1. CdHg3Zn4Se8 (R3m): LDA energy relative to the composition-weighted average of CdZnSe2 and HgZnSe2 in their R3m forms -1.232 meV atom⁻¹
2. CdHgZn2Se4 (Pm): Stillinger-Weber (force field) energy relative to the composition-weighted average of CdZnSe2 and HgZnSe2 in their R3m forms 0.134 meV atom⁻¹
3. Cd3HgZn4Se8 (R3m): r2SCAN+rVV10 (remark: doubtful: it includes the strain energy of another functional's geometry) energy relative to the composition-weighted average of CdZnSe2 and HgZnSe2 in their R3m forms 0.124 meV atom⁻¹